Calculated properties

Formula, Symmetry, System, Theory, Remark, Result
Sc2MgZnGa2, P-6m2, -, r²SCAN, -, "Sc 3d electron count per atom (filled states) 2.0; scandium 3d band centre (filled states only, Fermi level at zero) -1.47 eV; Zn 3d electron count per atom (filled states) 9.9; zinc 3d band centre (filled states only, Fermi level at zero) -7.44 eV; Ga 4s electron count per atom (filled states) 1.4; gallium 4s band centre (filled states only, Fermi level at zero) -6.53 eV"
La2IrAu3Ga4, P-4m2, 193Ir Mössbauer spectrum, r²SCAN, -, chemical isomer shift of Ir relative to iridium metal -0.01 mm/s
rhombohedral Al2Zn15Ba2, R-3m, -, r²SCAN, -, imaginary part of the interband dielectric function at 3 eV 13; imaginary part of the interband dielectric function at 5 eV 3.5
cubic CrV6Si, Pm-3, -, r²SCAN, "metallic, and in good metals electrons carry most of the heat", ratio of bulk modulus to shear modulus 1.81; longitudinal sound velocity vL 7.22 km s⁻¹; transverse speed of sound 4.08 km s⁻¹; average sound velocity 4.53 km s⁻¹; Debye temperature 576 K; amorphous limit of the lattice thermal conductivity 1.6 W/(m·K)
cubic TiFeLaSrO6, F-43m, -, HSE06, -, calculated energy band gap 3.4 eV
monoclinic Bi2La6SbTe3, C2/m, -, r2SCAN+rVV10, -, distance between the nearest lanthanum and antimony atoms 3.21 angstrom; distance between the nearest lanthanum and bismuth atoms 3.26 angstrom; distance between the nearest lanthanum and tellurium atoms 3.27 angstrom
A15 V3Ge, Pm-3n, -, r²SCAN, -, imaginary part of the interband dielectric function at 3 eV 20; imaginary part of the interband dielectric function at 5 eV 7.9
tetragonal Pd6NbTe, P4/mmm, -, r²SCAN, -, imaginary part of the interband dielectric function at 3 eV 20; imaginary part of the interband dielectric function at 5 eV 7.7
tetragonal GdLiSe2, I41/amd, -, r²SCAN, -, "electron density-of-states effective mass 1.9 m_e; effective density of states in the conduction band at room temperature 6.4e+19 cm⁻³; energy difference from the first conduction band to the next with the same spin 0.00 eV; hole eff. mass 0.90 m_e; m*_DOS,h 1.2 m_e; effective density of states at the valence band edge at room temperature 3.4e+19 cm⁻³"
orthorhombic Ga2RhZr, Cmcm, -, r²SCAN, -, imaginary part of the interband dielectric function at 0.5 eV 30; imaginary part of the interband dielectric function at 0.75 eV 23; imaginary part of the interband dielectric function at 1 eV 21; imaginary part of the interband dielectric function at 1.25 eV 31; imaginary part of the interband dielectric function at 1.5 eV 30; imaginary part of the interband dielectric function at 2 eV 16
orthorhombic CeBaLiSe3, Cmcm, -, r2SCAN+rVV10, -, volume 28 Å3/atom
monoclinic ZrCu2Te2Se, C2/m, -, r2SCAN shifted to the HSE06 gap, -, refractive index n at 40° from [100] (λ = 589 nm) 3.61; b-axis refractive index at 589 nm 3.68; refractive index at 589 nm at 32° to the c axis 4.27
monoclinic MgY5S6, C2/m, -, r²SCAN, -, N(EF) 0.34 per eV per atom
Cs2KMnF6, I4/mmm, -, GW (G₀W₀@r2SCAN), -, calculated energy band gap 5.0 eV
monoclinic Co2NbB2, P21/m, -, r²SCAN, -, E_f -0.4 eV atom⁻¹
trigonal NiCaLi2H8, P-3m1, -, r²SCAN, -, "electron density-of-states effective mass 0.97 m_e; effective density of states in the conduction band at room temperature 2.4e+19 cm⁻³; energy of the next conduction band above the lowest one 2.17 eV; hole eff. mass 0.52 m_e; m*_DOS,h 0.56 m_e; effective density of states at the valence band edge at room temperature 1.1e+19 cm⁻³"